Simulation summary

Formula, Space group, Case, Method, Remark, Result
wurtzite-phase Ga0.67Sc0.33N(0001) layer between two aluminum (111) contacts held at the same potential, -, "8 cation planes thick, ordered alloy with zigzag chains of the rarer cation, fcc Al strained to fit the film, single domain", HSE06 band edges on the r2SCAN+rVV10 line-up, this method missed its lab check; an electrode reconstructed; an interface reacted, electron barrier (interface that the polarization points away from) 1.51 eV; electron barrier (interface that the polarization points toward) 1.78 eV; hole barrier (interface that the polarization points away from) 2.81 eV; hole barrier (interface that the polarization points toward) 2.53 eV
Al–Cl bond cleavage (Al(N(CH3)2)2Cl* → Al(N(CH3)2)2* + Cl*) on the Al/Rh termination of RhAl(110), -, -, r2SCAN+rVV10//rev-vdW-DF2, this method puts whole depositions too far uphill, reaction energy (each species adsorbed separately) 0.13 eV
"dissociative attachment (e + PN → P⁻ + N, gas phase)", -, parent molecule: phosphorus mononitride, r2SCAN-D4//ωB97X-D3(BJ), not checked against measurements, thermochemical threshold energy at 0 K 5.12 eV
pristine (001) facet of C54-type TiSi2, -, "Si atom (in Cl3Si; bonded to 3 Cl, and to Si of the surface) of reacted SiCl4 (split into Cl3Si (on Si and Ti) and Cl (on Ti)), adsorbed at an areal density of 0.64/nm²", PBEsol ΔSCF on r2SCAN+rVV10 geometries, "its lab check passed, but had no case like this; the thin slab distorts; the surface is metastable, as it has a lower form; other products may be lower", "core-level Si 2p3/2 binding energy (from the Fermi level, calibrated to one measured line) 101.99 eV; core-level Si 2p3/2 binding-energy shift (relative to the substrate's own line) 2.83 eV"
"methylated amorphous SiO2 as a model for SiOCH, with 2.8 Si–CH3 nm⁻² and 1.4 OH nm⁻²", -, "(dimethylamino)dimethyl(3,3,3-trifluoropropyl)silane adsorbed, in-plane cell area 1.45 nm²", transition-state theory on optB88-vdW//r2SCAN+rVV10, not checked against measurements; one patch of a glass that a learned potential made; the slab may have a lower form, Arrhenius activation energy of molecular desorption (250 °C) 1.06 eV; log10 of the rate constant of molecular desorption in s⁻¹ (150 °C) 6.2; log10 of the rate constant of molecular desorption in s⁻¹ (250 °C) 8.7; log10 of the rate constant of molecular desorption in s⁻¹ (350 °C) 10.3; log10 of the rate constant of molecular desorption in s⁻¹ (450 °C) 11.4
the reaction SiBr3* → SiBr2* + Br* on Mo(110), -, -, r2SCAN+rVV10//rev-vdW-DF2, the same calculation in rev-vdW-DF2 missed its lab check; the saddle is mainly another motion than the bond's breaking; further bonds break past the saddle, activation barrier from the adsorbed reactant 0.06 eV
ferromagnetic Ni(100) slab with one Al-for-Ni substitution 5.2 Å below the surface, -, -, rev-vdW-DF2, this method missed its lab check on pure metals, "substitution energy (Al taken from solid Al, Ni returned to ferromagnetic solid Ni) -1.60 eV"
Al1 Hf1, Cmcm, Al_i, PBEsol + defect scattering theory, not checked against measurements; another form has nearly the same energy, residual resistivity in the dilute limit (averaged over directions) 25.4 μΩ cm per at.%
rock-salt GaN co-doped with 8.33 at.% Zn and 8.33 at.% Zr (cation basis), -, "cell and ions relaxed to zero stress, single Ga40Zn4Zr4N48 SQS cell", r2SCAN+rVV10, -, volume per cation site 19.38 Å³
a free-standing (100) film of 6 cation layers cut from monoclinic (P21/c) ZrO2, -, "at -1.5% biaxial strain, bare", r2SCAN+rVV10, not checked against measurements; the k-mesh can miss a band edge, "electron affinity (from the bulk band edge, mean of both faces) 3.45 eV"
unmodified anatase TiO2(101), -, "top Ti atom (originally bonded to 5 O) carrying 3 acac (the surface has 3 H on its O atoms), 1.55 nm² slab cell", r2SCAN+rVV10, a state may be metastable; crowded by its periodic images, Bader charge of the Ti atom 2.37 e; total Bader charge of the ligands -1.75 e; outward displacement of the Ti atom 2.83 Å; length of the Ti atom's shortest bond to the surface 1.79 Å; number of the Ti atom's remaining bonds to the surface 1
amorphous indium-gallium oxide (1:1 In:Ga), -, "In atom (neighbours O at 2.07, 2.15, 2.16 and 2.44 Å; nearest metal Ga at 3.32 Å; 2.15 Å from the defect) with the most spin in its sphere at an O vacancy (charge +1; the missing O was bonded to 2 In and 1 Ga; nearest metals In at 2.1 Å, In at 2.3 Å, Ga at 3.3 Å, In at 3.4 Å and In at 3.6 Å)", HSE06 on r2SCAN geometries, a learned potential made the glass; it may ionize in a larger cell; this form is never the stable one in HSE06, net s spin on the atom (in its PAW sphere) 0.175 electrons; net p spin on the atom (in its PAW sphere) 0.062 electrons; net d spin on the atom (in its PAW sphere) 0.000 electrons
clean (110) surface of NiAl, -, "surface Ni atom (bonded to 6 Al and 4 Ni, and to Al of the adsorbate; 0.2 Å below the adsorbate-free surface's top heavy atom) beside intact adsorbed AlHMe2, adsorbed at an areal density of 1.08/nm²", r2SCAN on r2SCAN+rVV10 geometries, "partly dissociated, with a bond stretched by over 18%", "Bader charge of Ni (ground state) -2.08 e; Bader charge of Ni (with the core hole, counting its charge) -1.20 e"
gaseous GeH(OMe)3, -, name: trimethoxygermane, binary-encounter-Bethe (BEB) theory on Hartree-Fock orbitals with an ωB97M-V threshold, not checked against measurements, "electron-impact ionization rate coefficient (Maxwellian electrons, kT = 2 eV) 1.7e-16 m³/s; electron-impact ionization rate coefficient (Maxwellian electrons, kT = 3 eV) 1.8e-15 m³/s; electron-impact ionization rate coefficient (Maxwellian electrons, kT = 5 eV) 1.4e-14 m³/s; electron-impact ionization rate coefficient (Maxwellian electrons, kT = 10 eV) 8.8e-14 m³/s"
an O vacancy near the interface of amorphous HfO2 on amorphous In3GaZn2O8, -, "5.1 Å into the amorphous HfO2 from interface 1, total charge +2, reaction: H in the O vacancy + H on a nearby anion → the vacancy + H2", HISS + transition-state theory with a kT/h prefactor, one path at one site in one model; the reactants have a lower arrangement; not checked against measurements, log10 of the zero-point-corrected forward rate per second (at 125 °C) 6.2; log10 of the zero-point-corrected forward rate per second (at 400 °C) 9.2
"otherwise clean Si(001)-2×1, strained by −3.0% in its plane", -, "reaction Cl* + H* → HCl(g) (recombinative desorption) at neighbouring atoms of two dimers in one row (Si-Cl and Si-H), 2.22 nm² cell", RPBE//r2SCAN+rVV10, "r2SCAN+rVV10 missed its lab check on barriers; a state with two lone dangling bonds may have a lower, spin-polarized form; no saddle was found", activation barrier 1.83 eV
gas-phase dissociative electron attachment e⁻ + InMe(iPr) → In(iPr)⁻ + CH3, -, -, ωB97M-V//ωB97X-D3(BJ), not checked against measurements, thermochemical threshold energy at 0 K 0.96 eV
amorphous gallium-zinc oxide (1:2 Ga:Zn), -, "O atom (bonded to 1 Ga and 3 Zn; 3.85 Å from the defect) at interstitial H (charge -1; as H on metal; nearest metals Zn at 1.7 Å, Zn at 1.7 Å, Zn at 2.6 Å, Ga at 2.6 Å and Zn at 3.4 Å)", HSE06 on r2SCAN geometries, "such values missed their lab check; a learned potential made the glass; usually not the lowest form at this charge; the sign means little, as η is near 1", quadrupole coupling C_Q of ¹⁷O -3.82 MHz
NH2⁻ formation via Si atom loss upon electron attachment to gas-phase Si(NH2), -, -, CCSD(T)//ωB97X-D3(BJ), not checked against measurements, thermochemical threshold energy at 0 K 3.62 eV
an isolated pair of neutral Cu and Nb atoms, -, "lowest electronic state found, relative to the separate atoms", scalar-relativistic MP2, not checked against measurements, interaction energy (0.3 Å apart) 7682.6 eV; interaction energy (0.35 Å apart) 5155.9 eV; interaction energy (0.4 Å apart) 3588.9 eV; interaction energy (0.45 Å apart) 2553.6 eV; interaction energy (0.5 Å apart) 1870.2 eV; interaction energy (0.6 Å apart) 1028.8 eV
NH3 adsorbed on Ru(0001) precovered with 1.9 chd per nm², -, "1.59 nm² cell, chd: 1,3-cyclohexadiene", rev-vdW-DF2, -, shortest bond from adsorbate N to surface Ru 2.21 Å; longest N-H bond length within the adsorbate 1.03 Å
Er-doped polar orthorhombic HfO2 (Pca2₁) with Er on 6.25% of cation sites and charge-compensating vacancies on 1.56% of O sites, -, "(001) growth plane, +2% biaxial strain, disorder represented by a single quasi-random Hf30Er2O63 supercell", PBEsol, not checked against measurements, mean static permittivity (at fixed strain) 24.7; static permittivity normal to the film (at fixed strain) 24.9; mean optical permittivity 5.06; static permittivity along the long axis a (at fixed strain) 21.3; static permittivity along b (at fixed strain) 27.9; static permittivity along the polar axis c (at fixed strain) 24.9
Al occupying one Mo lattice site in an a-SiO2 stack with Mo(110) top and bottom electrodes and excess O at an areal density of 1.8 nm⁻², -, "electrode termination layer at interface 1, bonded to 6 Mo and 2 O atoms, sheet density 8.9×10¹³/cm²", HSE06, one site in one model; includes a wider rearrangement of the stack; a hybrid's energy for a metal is a doubtful reference; not checked against measurements, formation energy at the electrode's Fermi level (against fcc Al and bcc Mo) -1.25 eV
amorphous-state AlF3, -, "ligand transfer F* + Hhfac → hfac* + HF, which hands hfac to a top Al atom (originally bonded to 5 F), 1.39 nm² slab cell", rev-vdW-DF2//r2SCAN+rVV10, not checked against measurements; one site of one small amorphous model, "adsorption energy before reaction (negative if bound) -1.46 eV; reaction energy (from the separated reactants to the adsorbed products, before desorption) 0.10 eV; reaction energy (from the separated reactants to the separated products, in the surface's lowest form found) -0.27 eV"
gaseous Ir(EtCp)(CO)⁺, -, "doublet, cation of: carbonyl(ethylcyclopentadienyl)iridium", ωB97X-D3(BJ), -, zero-point energy 4.086 eV
hydroxylated α-Al2O3(0001) surface with 15.3 bridging OH groups per nm², -, "band of the O-H stretch of weakly hydrogen-bonded OH bonded to two Al (2 modes per cell) at the reacting site after the step O-H* + SiMe3(NMe2) → O-SiMe3* + HNMe2, 1.4 nm² per periodic cell", rev-vdW-DF2, not checked against measurements; the product may have lower forms, "infrared intensity (per cell, field normal to the surface) 92 km/mol"
gaseous CrOF2, -, name: difluorooxochromium, r2SCAN-D4//ωB97X-D3(BJ), not checked against measurements, vertical ionization energy 11.20 eV; adiabatic ionization energy 10.74 eV; vertical electron affinity 1.54 eV; adiabatic electron affinity 2.03 eV
bare (111) face of platinum, -, "tetrakis(dimethylamido)hafnium adsorbed on a full inhibitor layer of (dimethylamino)trimethylsilane (bound by SiMe3(NMe2) → SiC5H14N* + ½ H2; 1.8 per nm²), in-plane cell area 1.67 nm²", r2SCAN+rVV10, -, shortest distance from the molecule's Hf to an inhibitor's H 3.07 Å; height of the precursor's Hf above the undisturbed layer's top heavy atom 1.7 Å; net Bader charge of the adsorbed molecule 0.01 e
glassy InGaZnO4, -, "In atom (bonded to 5 O; 2.65 Å from the defect) at interstitial H (charge +1; as a hydroxyl; nearest metals Ga at 2.5 Å, Ga at 2.6 Å, In at 2.6 Å, Ga at 2.9 Å and Zn at 3.1 Å)", r2SCAN, "not checked against measurements; a learned potential made the glass; without the cell's charged background, about 0.2 eV higher per unit of positive charge; with the core hole its sign may differ", initial-state In 1s binding-energy shift (relative to its element's mean in the defect-free film) 0.21 eV; initial-state In 1s binding-energy shift (relative to the same atom without the defect) 0.55 eV
gas-phase dissociative ionization e⁻ + Si(OH)(OEt) → Si(OH)⁺ + OEt + 2 e⁻, -, -, PBE0-D3(BJ)//ωB97X-D3(BJ), not checked against measurements; a structure keeps a stray imaginary mode, thermochemical threshold energy at 0 K 11.31 eV
reactant complex for gas-phase abstraction from TiBr4 by atomic hydrogen to give TiBr3 and HBr, -, doublet state, ωB97X-D3(BJ), -, entropy at 298 K and 1 bar relative to the separated reactants -55.6 J/(mol K); total Hirshfeld charge on the first reactant's atoms -0.02 e; net spin population on the first reactant's atoms 0.04
the sublimation CdCl2(s) → CdCl2(g), -, "layered structure, space group R-3m, 1 formula unit per primitive cell", PBE0-D4//rev-vdW-DF2, the same calculation in rev-vdW-DF2 missed its lab check on differences between like compounds, static sublimation energy (no vibrations) 177.8 kJ/mol; sublimation enthalpy at 298 K 174.3 kJ/mol; D4 dispersion part of the static sublimation energy 59.5 kJ/mol